Compound; Case; Method; Remark; Static k value
brownmillerite barium indate; biaxially strained by +2% in the (001) plane; r2SCAN meta-GGA; doubtful; 15.6